Simulation summary

r2SCAN meta-GGA run on Sr2FeRuO6 (space group I4/mmm) finished: magnetic moment per atom = 0.0 μB per atom
r2SCAN meta-GGA run on Mn4GeAs3 (space group Pmm2) finished: magnetic moment per atom = 1.7 μB per atom
r2SCAN meta-GGA run on Ca3TlAs (space group Cmcm) finished: magnetic moment per atom = 0.0 μB per atom
r2SCAN+rVV10 run on Ba2GeTe2Se2 (space group P21/m) finished: magnetic moment per atom = 0.0 μB per atom
r2SCAN meta-GGA run on ordered Na0.5Li0.5O3 (space group I-42d) (remark: the magnetic order is undecided) finished: magnetic moment per atom = 0.0 μB per atom
GGA-PBE run on HfMo (space group P4/nmm) finished: magnetic moment per atom = 0.0 μB per atom
r2SCAN meta-GGA run on Li2BeTiO4 (space group I-4) finished: magnetic moment per atom = 0.0 μB per atom
r2SCAN meta-GGA run on PuFeH8 (space group Fm-3m) finished: magnetic moment per atom = 0.0 μB per atom